Calculated properties

Within DFT (r2SCAN), an O atom (bonded to 2 In and 2 Zn at 1.91 to 2.25 Å) in a-InGaZnO4 (low density, 5.53 g/cc) (quenched sample no. 1, free of defects) (remark: such values missed their lab check; a learned potential made the glass; the sign means little, as η is near 1) is found to have a ¹⁷O quadrupole coupling C_Q (eQV_zz/h) of -1.87 MHz and a quadrupole asymmetry parameter η of 0.96.